DFT results

HSE06 hybrid DFT run on alpha-quartz silicon(IV) oxide (P3221), sulfur-zirconium pair (S(O)–Zr(Si)), charge +1, spin 1/2, about C1 symmetry, nucleus: Zr with 5 O at 1.90 to 2.57 Å and 1 S at 2.75 Å, part of the defect, 2.75 Å from the atom with the most spin (remark: the isotropic part is numerically unsure by about 3 MHz; the isotropic part lacks core polarization) finished: principal ⁹¹Zr hyperfine value (smallest in size) = 10.8 MHz, principal ⁹¹Zr hyperfine value (middle in size) = 11.0 MHz, principal ⁹¹Zr hyperfine value (largest in size) = 11.9 MHz
LC-ωPBE-D3(BJ)/SMD//B3LYP-D4 with no outer waters run on the aqueous conversion of [WO2(C2H3O2)2(OH)(H2O)]⁻ (distorted octahedral, singlet, ligand bound by 2 carboxyl O) to [WO3(C2H3O2)(C2H4O2)]⁻ (octahedral, singlet, ligand bound by 3 carboxyl O, protonated at carboxyl O), balanced by liquid water; ligand, in any protonation state: acetate (remark: not checked against measurements) finished: standard Gibbs energy change at 25 °C = -3.2 kJ/mol
RPBE run on diffusion of the interstitial N along the (112)[1-10] symmetric tilt grain boundary in C11b WSi2 (remark: not checked against measurements) finished: segregation energy from the same defect in bulk WSi2 (negative if bound) = -1.28 eV
rev-vdW-DF2 run on Ta-on-W substitutional defect in unsupported monolayer 2H-WS2 subjected to 2% equibiaxial compression (remark: depends on the cell's size; a carrier spreads over the cell; not checked against measurements) finished: formation energy when neutral (from bcc Ta and bcc W) = -0.28 eV